Relaxed structures from a DFT study of NO adsorbed on Ir(111) precovered with 1.9 (EtCp) per nm²

They can include metastable forms and reference structures, such as a clean host or a free molecule. Learned potentials proposed many of the starting structures, and made any amorphous part.

A slab (C21H27Ir150), relaxed in rev-vdW-DF2 with the first 100 atoms held:
198
Lattice="13.643 0 0 -6.8215 11.8152 0 0 0 30" pbc="T T F"
Ir 1.364 0.788 6
Ir 4.093 0.788 6
Ir 6.821 0.788 6
Ir 9.55 0.788 6
Ir 12.279 0.788 6
Ir 0 3.151 6
Ir 2.729 3.151 6
Ir 5.457 3.151 6
Ir 8.186 3.151 6
Ir 10.914 3.151 6
Ir -1.364 5.514 6
Ir 1.364 5.514 6
Ir 4.093 5.514 6
Ir 6.822 5.514 6
Ir 9.55 5.514 6
Ir -2.729 7.877 6
Ir 0 7.877 6
Ir 2.729 7.877 6
Ir 5.457 7.877 6
Ir 8.186 7.877 6
Ir -4.093 10.24 6
Ir -1.364 10.24 6
Ir 1.364 10.24 6
Ir 4.093 10.24 6
Ir 6.822 10.24 6
Ir 0 0 8.228
Ir 2.729 0 8.228
Ir 5.457 0 8.228
Ir 8.186 0 8.228
Ir 10.914 0 8.228
Ir -1.364 2.363 8.228
Ir 1.364 2.363 8.228
Ir 4.093 2.363 8.228
Ir 6.822 2.363 8.228
Ir 9.55 2.363 8.228
Ir -2.729 4.726 8.228
Ir 0 4.726 8.228
Ir 2.729 4.726 8.228
Ir 5.457 4.726 8.228
Ir 8.186 4.726 8.228
Ir -4.093 7.089 8.228
Ir -1.364 7.089 8.228
Ir 1.364 7.089 8.228
Ir 4.093 7.089 8.228
Ir 6.821 7.089 8.228
Ir -5.457 9.452 8.228
Ir -2.729 9.452 8.228
Ir 0 9.452 8.228
Ir 2.729 9.452 8.228
Ir 5.457 9.452 8.228
Ir 0 1.575 10.456
Ir 2.729 1.575 10.456
Ir 5.457 1.575 10.456
Ir 8.186 1.575 10.456
Ir 10.914 1.575 10.456
Ir -1.364 3.938 10.456
Ir 1.364 3.938 10.456
Ir 4.093 3.938 10.456
Ir 6.822 3.938 10.456
Ir 9.55 3.938 10.456
Ir -2.729 6.301 10.456
Ir 0 6.301 10.456
Ir 2.729 6.301 10.456
Ir 5.457 6.301 10.456
Ir 8.186 6.301 10.456
Ir -4.093 8.665 10.456
Ir -1.364 8.665 10.456
Ir 1.364 8.665 10.456
Ir 4.093 8.665 10.456
Ir 6.821 8.665 10.456
Ir -5.457 11.027 10.456
Ir -2.729 11.027 10.456
Ir 0 11.027 10.456
Ir 2.729 11.027 10.456
Ir 5.457 11.027 10.456
Ir 1.364 0.788 12.684
Ir 4.093 0.788 12.684
Ir 6.821 0.788 12.684
Ir 9.55 0.788 12.684
Ir 12.279 0.788 12.684
Ir 0 3.151 12.684
Ir 2.729 3.151 12.684
Ir 5.457 3.151 12.684
Ir 8.186 3.151 12.684
Ir 10.914 3.151 12.684
Ir -1.364 5.514 12.684
Ir 1.364 5.514 12.684
Ir 4.093 5.514 12.684
Ir 6.822 5.514 12.684
Ir 9.55 5.514 12.684
Ir -2.729 7.877 12.684
Ir 0 7.877 12.684
Ir 2.729 7.877 12.684
Ir 5.457 7.877 12.684
Ir 8.186 7.877 12.684
Ir -4.093 10.24 12.684
Ir -1.364 10.24 12.684
Ir 1.364 10.24 12.684
Ir 4.093 10.24 12.684
Ir 6.822 10.24 12.684
Ir 8.186 0.006 14.901
Ir 10.914 0.006 14.907
Ir 1.359 2.363 14.89
Ir 4.093 2.361 14.891
Ir 6.843 2.355 14.901
Ir 9.548 2.366 14.914
Ir 12.268 2.36 14.903
Ir 0 4.734 14.902
Ir 2.73 4.744 14.907
Ir 5.46 4.728 14.892
Ir 8.201 4.721 14.91
Ir 10.896 4.717 14.921
Ir -4.093 7.093 14.9
Ir -1.359 7.085 14.902
Ir 1.368 7.093 14.916
Ir 4.081 7.09 14.899
Ir 6.817 7.104 14.914
Ir -2.739 9.447 14.9
Ir 0.022 9.441 14.92
Ir 2.718 9.447 14.905
Ir 5.466 9.446 14.912
Ir 8.18 9.453 14.913
Ir -6.811 11.806 14.9
Ir -4.114 11.803 14.913
Ir -1.361 11.812 14.891
Ir 6.79 3.952 17.044
Ir 4.095 8.676 17.042
Ir -2.707 11.048 17.049
Ir 5.437 11.044 17.045
Ir 0.009 1.59 17.066
Ir 2.732 1.596 17.075
Ir 5.438 1.571 17.066
Ir -1.34 3.941 17.059
Ir 1.363 3.903 17.053
Ir 4.108 3.925 17.073
Ir -2.731 6.316 17.071
Ir 5.455 6.275 17.064
Ir 8.185 6.286 17.052
Ir -1.388 8.676 17.053
Ir -0.021 11.037 17.07
Ir 2.73 11.013 17.052
Ir 8.163 1.556 17.25
Ir 10.944 1.578 17.161
Ir -0.021 6.295 17.153
Ir -4.071 8.665 17.158
Ir 9.557 3.97 17.323
Ir 2.746 6.274 17.256
Ir 6.798 8.643 17.26
Ir 1.34 8.69 17.328
Ir -5.441 11.06 17.316
C 10.405 1.879 19.197
C 0.522 6.564 19.194
C -4.612 8.944 19.196
C 9.053 1.248 19.25
C 8.04 2.268 19.298
C 10.159 3.361 19.349
C 8.733 3.584 19.328
C 1.892 5.969 19.254
C 2.871 7.021 19.303
C 2.142 8.318 19.338
C 7.659 8.351 19.255
C 6.68 9.405 19.301
C -4.814 10.432 19.346
C 7.412 10.701 19.331
C 0.723 8.052 19.351
H 2.563 1.441 19.545
H -2.896 6.207 19.526
H 0.064 10.872 19.543
H 8.912 0.236 19.628
H 2.063 4.962 19.638
H 7.487 7.346 19.647
H -1.285 8.749 19.637
H -2.813 11.165 19.596
H 7.046 2.135 19.728
H -1.505 4.113 19.7
H 3.869 6.909 19.73
H 5.684 9.304 19.734
H 11.181 1.446 19.846
H 8.25 4.458 19.766
H -0.238 6.111 19.843
H -3.851 8.492 19.848
H 2.596 9.204 19.785
H -6.681 11.592 19.772
C -3.785 11.21 20.133
C 11.138 4.163 20.177
C -0.304 8.818 20.153
C 2.702 0.84 20.466
C -2.882 5.61 20.462
C 0.012 10.27 20.473
H 9.765 5.692 20.924
H 3.52 1.303 21.037
H 0.971 10.372 21.004
H 1.778 0.923 21.059
H 11.238 3.619 21.138
H -2.156 6.075 21.147
H -0.428 8.256 21.102
H -3.629 10.643 21.074
H -0.774 10.709 21.106
